Simulation summary

crystal; symmetry; case; functional; result; experiment
monoclinic Sc5Co; C2/m; -; r2SCAN; K0 60 GPa; -
orthorhombic Y3BiTe2; Immm; -; r2SCAN; average volume per atom 30.1 Å3/atom; -
monoclinic Pt6B; C2/c; (001) surface; r2SCAN; adsorption energy of the undissociated CH4 molecule with the r²SCAN meta-GGA -0.09 eV; -
rhombohedral AgSbSe2; R-3m; -; HSE06 with spin-orbit coupling; calculated VBM–CBM gap 0.22 eV; AgSbSe2 (Fm-3m): band gap 0.58 eV (298 K)
monoclinic KIn5S7; P21/m; -; r2SCAN; average volume per atom 23.6 Å3/atom; -
cubic RhSbTe; P213; (201) surface; r²SCAN+rVV10; E_surf 1.34 J/m^2; -
orthorhombic Pb31OsSe32; Fmm2; -; r²SCAN+rVV10; "crystal density 8.29 g/cm³; energy above the convex hull of competing phases 54 meV atom⁻¹; E_coh per atom 3.59 eV per atom; DOS at the Fermi level 0.02 per eV per atom"; -
monoclinic La2Sn2O7; P21/c; -; r²SCAN+rVV10; net spin moment 0.00 μB/atom; -